TaW3Si8 (space group Pmmm) was studied in LDA (remark: doubtful: it includes the strain energy of another functional's geometry), where its ΔHf equals -0.5 eV/atom.
Within r²SCAN+D3(BJ), CaSnSi2O7 (space group C2) is found to have a ΔHf of -2.9 eV/atom.